MgO [Fm-3m], C substituting for Mg (C_Mg) | r2SCAN with HSE06 band edges (remark: such peaks were too low in GaN) | emission peak if radiative (electron capture at charge +2): 1.49 eV
gas-phase reaction ZrBr2 → ZrBr + Br | CCSD(T)//PBE0-D3(BJ) (remark: not checked against measurements; a ground state's spin is unsure; spin-orbit coupling is treated only roughly) | bond dissociation enthalpy at 298 K: 465.6 kJ/mol
TiN [Fm-3m], step B, running along a close-packed row and exposing a triangular microfacet, on the nitrogen-terminated (111) surface, unreconstructed single-layer step, vicinal (221) surface, terrace width 8.6 Å, second most stable edge termination in PBEsol at mid-range chemical potentials, lowest-coordinated atom N (CN 2), 0.33 excess N atoms per period relative to bulk and terraces, for the N atom with CN 2 (cutoff 2.53 Å) | DFT (PBEsol) | outward displacement from the bulk site (normal to the vicinal surface): 0.02 Å | mean change in its bond lengths from the bulk: -14.4 %
aniline adsorbed on amorphous Si3N4 with 4.3 NH2 and 4.3 NH per nm², coverage 0.86 per nm², intact | ωB97M-V//r2SCAN+rVV10 (remark: not checked against measurements; one small patch, and a learned potential made the glass; the surface is metastable, as it has a lower form) | adsorption energy (negative if bound): -0.92 eV
4H-SiC [P63mc], Ti on Si's site, on the quasi-cubic site of Si, net spin 0 μB at charge 0 and 1 μB at charge -1 | DD-r2SCAN + one-dimensional multiphonon theory with HSE06 coupling (remark: such values missed their lab check badly, and real capture can be far faster) | direct multiphonon capture cross-section at 300 K (electron capture at charge 0): 1e-16 cm²
*CH3OH → *CH2OH + *H over Ru(0001) | RPBE//rev-vdW-DF2 | activation barrier from the adsorbed reactant: 0.88 eV | energy of the transition state relative to the gas-phase reactant: 0.76 eV
orthorhombic HfO2(100) on amorphous SiO2, Si atom (bonded to 4 O at 1.58 to 1.62 Å; 6.0 Å from the defect's centre; 3.4 Å into the amorphous SiO2 from the interface) at interstitial O (charge 0; 6.2 Å into the amorphous SiO2 from the interface) in a stack | HSE06 ΔSCF (remark: atoms' shifts narrowly missed their lab check; one small model of the interface; the frozen core made Si's shifts 12% too large in test molecules) | core-level Si 2p binding-energy shift (relative to the mean line inside the amorphous SiO2 without the defect): 0.09 eV
amorphous SiO2 with 4.1 OH per nm², reaction [C4H7O2]* + Ru(EtCp)2 → EtCp* + [C4H7O2]Ru(EtCp) (Ru(EtCp)2 = bis(ethylcyclopentadienyl)ruthenium) at a full inhibitor layer of butanoic acid (bound by nPrCOOH + OH* → C4H7O2* + H2O; 3.4 per nm²), less one molecule per cell,, 1.45 nm² cell | HSE06-D3(BJ)//r2SCAN+rVV10 (remark: not checked against measurements; one patch of a glass that a learned potential made; the slab has a lower form) | reaction energy (from the separated reactants to the adsorbed products): 2.20 eV | reaction energy (from the separated reactants to the separated products): 2.77 eV
reaction Rh(CH3C(O)CHC(CH2)O)(cod)* → Rh(cod)* + CH3C(O)CHC(CH2)O* on Rh(111), cod: 1,5-cyclooctadiene | r2SCAN+rVV10//rev-vdW-DF2 (remark: this method puts whole depositions too far uphill; the slab's lower magnetic state isn't used) | reaction energy (each species adsorbed separately): 0.14 eV
*CH3C(O)CHC(O)CH2O → *CH3C(O)CHC(O)CHO + *H over Cu(111) | r2SCAN+rVV10//rev-vdW-DF2 (remark: not checked against measurements) | reaction energy (each species adsorbed separately): 0.28 eV
Si (Fd-3m) with C on 1.85% of the Si sites (9.2×10²⁰ cm⁻³), periodic array of neutral dopants, at the undoped r2SCAN lattice, no spin-orbit coupling | DFT (r2SCAN) (remark: not checked against measurements) | number of free carriers per dopant in the host's bands: 0.00
isolated neutral Mn–Se atom pair, lowest-energy electronic state found | scalar-relativistic r2SCAN | energy of the next electron configuration found above the lowest (0.8 Å apart): 0.78 eV | energy of the next electron configuration found above the lowest (1 Å apart): 0.04 eV | energy of the next electron configuration found above the lowest (1.1 Å apart): 0.08 eV | energy of the next electron configuration found above the lowest (1.2 Å apart): 0.01 eV | energy of the next electron configuration found above the lowest (1.3 Å apart): 0.17 eV | energy of the next electron configuration found above the lowest (1.4 Å apart): 0.35 eV
c-BN, H interstitial (H_i), defects of charge +1, ignoring scattering from mobile carriers | HSE06 (partly with r2SCAN force constants) + T-matrix and Boltzmann transport (remark: the same calculation in r2SCAN missed its lab check on dopants that give free carriers; the defect's scattering is probably a little low; from a small supercell, whose images affect the defect strongly; rough, as an atom is too loosely held to be harmonic) | threshold defect concentration (lowering the lattice thermal conductivity at 300 K by 10%): 7.1e+18 cm⁻³ | threshold defect concentration (lowering the lattice thermal conductivity at 300 K by 50%): 1.2e+20 cm⁻³
an intermediate of the gas-phase ligand exchange Ru(EtCp)2 + AlCl3 → Ru(EtCp)Cl + Al(EtCp)Cl2, singlet, with both the old and the new bonds | ωB97X-D3(BJ) | entropy at 298 K and 1 bar relative to the separated reactants: -174.0 J/(mol K) | total Hirshfeld charge on the first reactant's atoms: 0.31 e
wurtzite GaN with Mg on 8.33% of the cation sites and Nb on 4.17% of the cation sites, stress-free, one quasi-random Ga42Mg4Nb2N48 cell, single domain | r2SCAN+rVV10 (remark: this method missed its lab check) | piezoelectric constant d33: 3.7 pm/V | piezoelectric constant d31: -1.7 pm/V | piezoelectric constant d15: -3.3 pm/V | piezoelectric constant d33,f of a clamped film (along c): 2.66 pm/V
amorphous InGaZnO4, Zn atom (bonded to 5 O at 1.87 to 2.26 Å), defect-free, quenched sample 5 | DFT (r2SCAN) (remark: such values missed their lab check; a learned potential made the glass) | quadrupole coupling C_Q of ⁶⁷Zn: 28.0 MHz | field-gradient asymmetry η: 0.34
In-Ga-Zn oxide (amorphous, 2:1:2 metal atomic ratio), O atom (bonded to 1 In and 3 Zn; 3.14 Å from the defect) at an O vacancy (charge 0; the missing O was bonded to 2 In and 2 Zn; nearest metals Zn at 1.8 Å, In at 1.9 Å, Zn at 2.2 Å, In at 2.5 Å and In at 2.9 Å) | DFT (r2SCAN) (remark: not checked against measurements; a learned potential made the glass; it may ionize in a larger cell; with the core hole its sign may differ) | initial-state O 1s binding-energy shift (relative to its element's mean in the defect-free film): 0.14 eV | initial-state O 1s binding-energy shift (relative to the same atom without the defect): 0.08 eV
gaseous Mo(CO)5(N2), name: pentacarbonyl(dinitrogen)molybdenum | ωB97M-V without VV10//ωB97X-D3(BJ) (remark: not checked against measurements) | mean static electronic polarizability: 21.2 Å³
Pt(111) (clean surface), bis(cyclopentadienyl)dimethylhafnium adsorbed, simulation cell cross-section 1.07 nm² | transition-state theory on optB88-vdW//r2SCAN+rVV10 (remark: not checked against measurements; a lower, reacted state exists; its electronic state is in doubt) | Arrhenius activation energy of molecular desorption (250 °C): 1.57 eV | log10 of the rate constant of molecular desorption in s⁻¹ (150 °C): 1.1 | log10 of the rate constant of molecular desorption in s⁻¹ (250 °C): 4.6 | log10 of the rate constant of molecular desorption in s⁻¹ (350 °C): 7.0 | log10 of the rate constant of molecular desorption in s⁻¹ (450 °C): 8.8
one Pt atom on free-standing pristine monolayer h-BN, at 4% biaxial tension, TS for passing through the sheet | r2SCAN+rVV10 | deformation energy of the sheet: 7.68 eV
zincblende GeSi, Al interstitial (Al_i), dopant-favourable growth limit, μ_Al − μ_Al(elemental) = 0 eV | r2SCAN with HSE06 band edges (remark: a lower state may be missing; the defect may not keep this charge in a larger cell; an unsure finite-size correction; not checked against measurements) | formation energy with Fermi level at valence band top (charge +3): 3.28 eV
the reaction MoCp(CO)2(NO)* → MoCp(CO)(NO)* + CO* on Mo(110) precovered with 4.6 H per nm², 1.75 nm² cell | r2SCAN+rVV10//rev-vdW-DF2 (remark: the same calculation in rev-vdW-DF2 missed its lab check on clean surfaces' barriers) | activation barrier from the adsorbed reactant: 0.55 eV | energy of the transition state relative to the gas-phase reactant: -6.18 eV | energy of the transition state less that on the clean surface, both relative to the gas: 0.05 eV
gas-phase reaction MgBr2 → MgBr + Br | a collision-limit estimate on CCSD(T)//PBE0-D3(BJ) (remark: not checked against measurements) | log10 of an upper bound on the high-pressure rate constant in s⁻¹ (200 °C): -27.3 | log10 of an upper bound on the high-pressure rate constant in s⁻¹ (300 °C): -19.6 | log10 of an upper bound on the high-pressure rate constant in s⁻¹ (400 °C): -14.3
reaction CH3CHCH(a) → CH2CHCH(a) + H(a) on PtSi(011), Si termination, b < a < c axis convention | rev-vdW-DF2 | C-H distance in the transition state (breaking bond): 1.71 Å | magnitude of the transition state's imaginary frequency (rigid slab): 586 cm-1 | net Bader charge on the adsorbate in the transition state: -1.07 e | zero-point correction to the forward barrier: -0.14 eV